Simulation summary

[ωB97X-D3(BJ)] transition state for gas-phase oxidative addition of CH₄ to Ru(CH₂CHCHCH₂)(CO)₂ to give RuH(CH₂CHCHCH₂)(CH₃)(CO)₂, reaction step 1 of 2 on the singlet potential energy surface: length of the C–H bond that is cleaved in the reaction = 1.10 angstrom, carbon-hydrogen bond order from Mayer analysis for the bond that the reaction breaks = 0.97, Ru-C bond distance (bond that forms during the reaction) = 3.64 angstrom, Mayer bond order of the Ru–C bond formed in the reaction = 0.03, Ru-H bond distance (bond that forms during the reaction) = 2.66 angstrom, Mayer bond order of the Ru–H bond formed in the reaction = 0.04
[ωB97X-D3(BJ)] gas-phase reaction between SiH(CH₃)₃ and atomic Cl yielding SiH(CH₂)(CH₃)₂ and HCl by abstraction: length of the reacting C–H bond in the first reactant = 1.10 angstrom, Mayer's bond order for the reacting carbon-hydrogen bond in the first-listed reactant = 0.93, Hirshfeld atomic charge of the carbon at the reaction centre in the first reactant = -0.24 e
[ωB97X-D3(BJ)] product complex of the gas-phase abstraction Ru(C6H6)(chd) + F → Ru(cyclo[CH2CHCHCHCHCH])(C6H6) + HF, doublet; chd: 1,3-cyclohexadiene: length of the C–H bond that is cleaved in the reaction = 2.26 angstrom, carbon-hydrogen bond order from Mayer analysis for the bond that the reaction breaks = 0.05, F-H bond distance (bond that forms during the reaction) = 0.94 angstrom, Mayer bond order of the F–H bond formed in the reaction = 0.90
[ωB97X-D3(BJ)] the reactant complex of the gas-phase abstraction MoH2(EtCp)2 + CH3 → MoH2(cyclo[C(CH2CH2)CHCHCHCH])(EtCp) + CH4, doublet: length of the C–H bond that is cleaved in the reaction = 1.10 angstrom, carbon-hydrogen bond order from Mayer analysis for the bond that the reaction breaks = 0.97, C-H bond distance (bond that forms during the reaction) = 3.38 angstrom, Mayer bond order of the C–H bond formed in the reaction = 0.00
[ωB97X-D3(BJ)] gas-phase abstraction Mo(PhEt)2 + OH → Mo(cyclo[C(CH2CH2)CHCHCHCHCH])(PhEt) + H2O, PhEt: ethylbenzene: length of the reacting C–H bond in the first reactant = 1.10 angstrom, Mayer's bond order for the reacting carbon-hydrogen bond in the first-listed reactant = 0.97, Mo Hirshfeld charge (first reactant) = 0.24 e, Hirshfeld atomic charge of the carbon at the reaction centre in the first reactant = -0.12 e